{"formula": "dissociative electron attachment to gas-phase TiClBr₃ yielding Cl⁻ and TiBr₃", "xc": "PBE0-D3(BJ)//ωB97X-D3(BJ)", "remark": "not checked against measurements", "Eth (thermochemical, 0 K) [eV]": 0.28}
{"formula": "4H-SiC", "sg": "P6₃mc", "case": "silicon self-interstitial, 4H polytype, charge +3, spin 1/2, about C3v symmetry, nucleus: C with 5 Si at 1.83 to 2.06 Å, 1.83 Å from the atom with the most spin, mean of 3 alike", "xc": "r2SCAN on HSE06 geometries", "remark": "this charge is never the stable one; in a test radical the isotropic part was over 25% off the all-electron value", "isotropic ¹³C hyperfine coupling constant [MHz]": 19.0, "¹³C anisotropic hyperfine parameter b (A∥ = a + 2b) [MHz]": 4.08}
{"formula": "B-doped wurtzite Al₀.₆₇Sc₀.₃₃N with B on 2.08% of cation sites", "case": "fully relaxed Al₃₁Sc₁₆BN₄₈ supercell, one special quasi-random structure", "xc": "LDA", "static k value perpendicular to the c-axis at fixed strain": 9.95, "εzz (static, z ∥ c) at constant strain": 14.60}
{"formula": "low quartz (SiO₂)", "case": "pair made of a carbon atom occupying an oxygen lattice site and a phosphorus atom occupying a silicon lattice site, charge +1, spin 1, about C1 symmetry, nucleus: C with 1 P at 1.71 Å and 1 Si at 1.82 Å, part of the defect and with the most spin", "xc": "PBEsol on HSE06 geometries", "isotropic ¹³C hyperfine coupling constant [MHz]": 100, "¹³C anisotropic hyperfine parameter b (A∥ = a + 2b) [MHz]": -35.5, "net unpaired spin inside the atomic Voronoi polyhedron [electrons]": 1.595}
{"formula": "reaction Ru(cymene)(chd)* + O* → Ru(cymene)* + cyclo[CH(O)CH2CH2CHCHCH]* on Ru(10-15)", "case": "chd: 1,3-cyclohexadiene, cymene: p-cymene", "xc": "RPBE//rev-vdW-DF2", "remark": "this method puts whole depositions too far uphill", "reaction energy E_rxn, non-interacting separate adsorbates [eV]": 0.57}
{"formula": "bare Co(0001)", "case": "reaction [C2H3O2]* + Ru(EtCp)2 → EtCp* + [C2H3O2]Ru(EtCp)* (Ru(EtCp)2 = bis(ethylcyclopentadienyl)ruthenium) at a full inhibitor layer of acetic acid (bound by AcOH → C2H3O2* + ½ H2; 6.8 per nm²), 1.47 nm² cell, gas at 10 Pa", "xc": "transition-state theory on rev-vdW-DF2//r2SCAN+rVV10", "remark": "not checked against measurements; a surface atom is drawn up, over an unknown barrier; from a constrained structure, not a true saddle; the final products' energy is unknown; with estimated vibrations", "log10 of the net rate per site in s⁻¹ at 150 °C, for this reaction in the absence of competing ones": -71.4, "log10 of the net rate per site in s⁻¹ at 250 °C, for this reaction in the absence of competing ones": -58.0, "log10 of the net rate per site in s⁻¹ at 350 °C, for this reaction in the absence of competing ones": -48.9}
{"formula": "fully passivated Ge(100)-2×1 with one OH on each dimer atom along one side of the row and one H on each along the other", "case": "band of the rock of CH2 bonded to C and N (mixed with the rock of CH3 bonded to C; rock of CH3 bonded to N; the higher in wavenumber of 2 such; 2 modes per cell) at the reacting site after the step O-H* + Hf(NEtMe)4 → O-Hf(NEtMe)3* + HNEtMe, 1.3 nm² per periodic cell", "xc": "rev-vdW-DF2", "remark": "not checked against measurements; the product may have lower forms", "IR intensity per cell from the dynamic dipole normal to the surface [km/mol]": 10}
{"formula": "clean Mo(110)", "case": "reaction MoO2Cl2 → MoOCl2* + O* at a full inhibitor layer of 1-hexyne (bound by BuCCH → C6H9* + ½ H2; 5.9 per nm²), 1.54 nm² surface unit cell, gas-phase pressure of 10 Pa", "xc": "transition-state theory on r2SCAN+rVV10", "remark": "not checked against measurements; from a constrained structure, not a true saddle; the inhibitors move aside, over an unknown barrier; the top may be a constrained point on the way into the layer; with estimated vibrations", "log10 of the net rate per site in s⁻¹ at 250 °C, for this reaction in the absence of competing ones": -20.7, "log10 of the net rate per site in s⁻¹ at 400 °C, for this reaction in the absence of competing ones": -16.2, "log10 of the net rate per site in s⁻¹ at 550 °C, for this reaction in the absence of competing ones": -13.3}